First-principles data

Calculations on AlIn5NP5 in No. 8 with r²SCANh (remark: doubtful) yield a calculated maximum bandgap in the neighbourhood of the Fermi energy of 0.237 eV and a calculated HOMO-LUMO gap of 0.237 eV.
With DFT-HSE06, we obtain for a free-standing 2D crystal of SnVSe4 a maximum local spin moment of 1.613 μ_B.
With DFT-r2SCAN, we obtain for Ag4Na2SrK5As4 in No. 1 (near configuration) a minimum distance between the two strontium atoms of 3.847 Å.
Calculations on Si replacing Co (SiCo) in GaCo2Fe in No. 225 (1/16 substitution) with PBEsol+DMFT yield a maximum PM-phase persistent d-shell moment of 2.575 μ_B and an instantaneous d-shell moment (maximum over sites) of 2.778 μ_B.